{"formula": "formation of the PF₃⁻ fragment ion from gas-phase Ni(PF₃)₂⁻ by neutral loss of Ni(PF₃)", "xc": "ωB97M-V//ωB97X-D3(BJ)", "remark": "not checked against measurements; the double hybrid and the other functionals disagree", "dissociation energy at 0 K [eV]": 2.73}